Simulation summary

formula; symmetry; system; theory; remark; result
baddeleyite (ZrO2); -; substitutional Zn impurity at the Zr site (Zn_Zr), net spin 1 μB at charge -1 and 0 μB at charge -2; HSE06; "one charge is never the lowest (negative U); such values missed their lab check"; "effective phonon energy ħΩ in charge state -1, along the -1/-2 configuration coordinate 31 meV; ΔE_rel at q = -2, initial geometry q = -1 1.47 eV; Huang–Rhys factor on the q = -2 potential energy surface, starting from the q = -1 structure 38; effective phonon energy ħΩ in charge state -2, along the -1/-2 configuration coordinate 34 meV; photoluminescence linewidth at 0 K for recombination of a conduction-band electron with the defect in charge state -1 0.61 eV"
alpha-quartz SiO2; -; Zr-S pair (Zr_Si–S_O), net spin 0 μB at charge +2 and 1 μB at charge +1, in a metastable form at charge +1; r2SCAN; "it has rearranged away from the named sites; one vibration describes it poorly; such values missed their lab check"; "effective phonon energy ħΩ in charge state +2, along the +2/+1 configuration coordinate 32 meV; Huang–Rhys factor on the q = +1 potential energy surface, starting from the q = +2 structure 180; effective phonon energy ħΩ in charge state +1, along the +2/+1 configuration coordinate 17 meV"
InGaZnO4; P2/m; Li on Zn's site next to N on O's site, with its cations ordered, on the O site with 2 Ga + 2 Zn neighbours at a mean 2.03 Å, net spin 1 μB at charge +1 and 0 μB at charge 0; r2SCAN; "one charge is never the lowest (negative U); the spin is unsure; such values missed their lab check"; "effective phonon energy ħΩ in charge state +1, along the +1/0 configuration coordinate 31 meV; ΔE_rel at q = 0, initial geometry q = +1 1.29 eV; Huang–Rhys factor on the q = 0 potential energy surface, starting from the q = +1 structure 39; effective phonon energy ħΩ in charge state 0, along the +1/0 configuration coordinate 29 meV"
A-La2O3; -; substitutional Co impurity at the La site (Co_La), net spin 6 μB at charge +2 and 5 μB at charge +1; HSE06; "the same atoms are lower as another defect; the spin is unsure; such values missed their lab check"; "effective phonon energy ħΩ in charge state +2, along the +2/+1 configuration coordinate 21 meV; ΔE_rel at q = +1, initial geometry q = +2 1.16 eV; Huang–Rhys factor on the q = +1 potential energy surface, starting from the q = +2 structure 40; effective phonon energy ħΩ in charge state +1, along the +2/+1 configuration coordinate 24 meV; photoluminescence linewidth at 0 K for recombination of a conduction-band electron with the defect in charge state +2 0.46 eV"
zinc-blende GaAs; -; H-Mg pair (H_i–Mg_Ga), net spin 1 μB at charge -1 and 0 μB at charge -2, in a metastable form at charge -1; HISS; "one charge is never the lowest (negative U); the pair isn't bound at some charges; such values missed their lab check"; "effective phonon energy ħΩ in charge state -1, along the -1/-2 configuration coordinate 12 meV; ΔE_rel at q = -2, initial geometry q = -1 0.37 eV; Huang–Rhys factor on the q = -2 potential energy surface, starting from the q = -1 structure 23; effective phonon energy ħΩ in charge state -2, along the -1/-2 configuration coordinate 15 meV; photoluminescence linewidth at 0 K for recombination of a conduction-band electron with the defect in charge state -1 0.19 eV"